Within r²SCAN, the 12 O atoms (those within 4 Å of the defect) at an O vacancy (charge 0; the missing O was bonded to 2 In and 2 Zn; nearest metals In at 1.6 Å, In at 1.9 Å, Zn at 2.4 Å, Zn at 3.1 Å and Ga at 3.6 Å) in low-density amorphous InGaZnO4 (5.53 g/cm³) (remark: not checked against measurements; a learned potential made the glass) is found to have a mean initial-state O 1s binding-energy shift (relative to the same atoms without the defect) of -0.01 eV. The 13 non-hydroxyl O atoms (those within 4 Å of the defect) at interstitial H (charge +1; as a hydroxyl; nearest metals In at 2.5 Å, In at 2.7 Å, In at 2.7 Å, In at 2.7 Å and Zn at 2.7 Å) in amorphous In-Ga-Zn-O (In:Ga:Zn = 2:2:1) was studied in r²SCAN (remark: not checked against measurements; a learned potential made the glass; includes a lasting rearrangement of the glass; without the cell's charged background, about 0.2 eV higher per unit of positive charge), where its mean initial-state O 1s binding-energy shift (relative to the same atoms without the defect) equals -0.01 eV. The 11 non-hydroxyl O atoms (those within 4 Å of the defect) at interstitial H (charge +1; as a hydroxyl; nearest metals Ga at 2.4 Å, In at 2.7 Å, Ga at 2.8 Å, Ga at 3.0 Å and In at 3.2 Å) in amorphous In-Ga oxide (In:Ga = 2:1) was studied in r²SCAN (remark: not checked against measurements; a learned potential made the glass; without the cell's charged background, about 0.2 eV higher per unit of positive charge), where its mean initial-state O 1s binding-energy shift (relative to the same atoms without the defect) equals 0.08 eV. The 13 non-hydroxyl O atoms (those within 4 Å of the defect) at interstitial H (charge -1; as a hydroxyl; nearest metals Zn at 2.5 Å, Zn at 2.6 Å, In at 2.7 Å, In at 2.9 Å and Zn at 2.9 Å) in amorphous In-Ga-Zn-O (In:Ga:Zn = 2:1:3) was studied in r²SCAN (remark: not checked against measurements; a learned potential made the glass; it may ionize in a larger cell; metals trap two of the electrons, and in HSE06 such forms are almost never as stable as charge +1; without the cell's charged background, about 0.2 eV higher per unit of positive charge), where its mean initial-state O 1s binding-energy shift (relative to the same atoms without the defect) equals -0.12 eV. Within r²SCAN, the 13 O atoms (those within 4 Å of the defect) at interstitial H (charge -1; as H on metal; nearest metals Ga at 1.6 Å, Ga at 2.0 Å, Ga at 2.8 Å, In at 3.2 Å and In at 3.2 Å) in amorphous In-Ga oxide (In:Ga = 1:1) (remark: not checked against measurements; a learned potential made the glass; usually not the lowest form at this charge; without the cell's charged background, about 0.2 eV higher per unit of positive charge) is found to have a mean initial-state O 1s binding-energy shift (relative to the same atoms without the defect) of -0.14 eV. Within r²SCAN, the 12 non-hydroxyl O atoms (those within 4 Å of the defect) at interstitial H (charge +1; as a hydroxyl; nearest metals In at 2.5 Å, In at 2.5 Å, In at 2.6 Å, In at 2.7 Å and In at 2.8 Å) in In2O3 in the amorphous state (remark: not checked against measurements; a learned potential made the glass; without the cell's charged background, about 0.2 eV higher per unit of positive charge) is found to have a mean initial-state O 1s binding-energy shift (relative to the same atoms without the defect) of 0.11 eV. The 12 O atoms (those within 4 Å of the defect) at interstitial H (charge -1; as H on metal; nearest metals In at 1.9 Å, In at 1.9 Å, In at 2.9 Å, Zn at 3.3 Å and Ga at 3.4 Å) in amorphous In-Ga-Zn-O (In:Ga:Zn = 2:1:1) was studied in r²SCAN (remark: not checked against measurements; a learned potential made the glass; usually not the lowest form at this charge; without the cell's charged background, about 0.2 eV higher per unit of positive charge), where its mean initial-state O 1s binding-energy shift (relative to the same atoms without the defect) equals -0.02 eV. The 10 non-hydroxyl O atoms (those within 4 Å of the defect) at interstitial H (charge -1; as a hydroxyl; nearest metals Ga at 2.5 Å, Zn at 2.8 Å, In at 2.9 Å, Ga at 3.0 Å and Zn at 3.3 Å) in amorphous In-Ga-Zn-O (In:Ga:Zn = 1:1:2) was studied in r²SCAN (remark: not checked against measurements; a learned potential made the glass; metals trap two of the electrons, and in HSE06 such forms are almost never as stable as charge +1; includes a lasting rearrangement of the glass; without the cell's charged background, about 0.2 eV higher per unit of positive charge), where its mean initial-state O 1s binding-energy shift (relative to the same atoms without the defect) equals 0.05 eV. Within r²SCAN, the 11 O atoms (those within 4 Å of the defect) at an O vacancy holding one H (charge +1; as H on metal; the missing O was bonded to 2 Ga and 2 Zn; nearest metals Ga at 1.9 Å, Zn at 2.1 Å, Zn at 2.5 Å, Ga at 3.0 Å and Zn at 3.1 Å) in amorphous In-Ga-Zn-O (In:Ga:Zn = 1:3:6) (remark: not checked against measurements; a learned potential made the glass; without the cell's charged background, about 0.2 eV higher per unit of positive charge) is found to have a mean initial-state O 1s binding-energy shift (relative to the same atoms without the defect) of -0.03 eV. Within r²SCAN, the 15 O atoms (those within 4 Å of the defect) at an O vacancy holding one H (charge +1; as H on metal; the missing O was bonded to 2 Ga and 1 Zn; nearest metals Ga at 1.9 Å, Ga at 2.0 Å, Ga at 3.2 Å, Ga at 3.3 Å and Zn at 3.5 Å) in a-GaZnO (Ga:Zn = 5:1) (remark: not checked against measurements; a learned potential made the glass; without the cell's charged background, about 0.2 eV higher per unit of positive charge) is found to have a mean initial-state O 1s binding-energy shift (relative to the same atoms without the defect) of -0.01 eV. Within r²SCAN, the 10 O atoms (those within 4 Å of the defect) at interstitial H (charge -1; as H on metal; nearest metals Zn at 1.6 Å, Zn at 1.8 Å, In at 2.2 Å, Zn at 2.6 Å and Zn at 3.4 Å) in a-InZnO (In:Zn = 1:3) (remark: not checked against measurements; a learned potential made the glass; usually not the lowest form at this charge; includes a lasting rearrangement of the glass; without the cell's charged background, about 0.2 eV higher per unit of positive charge) is found to have a mean initial-state O 1s binding-energy shift (relative to the same atoms without the defect) of -0.04 eV.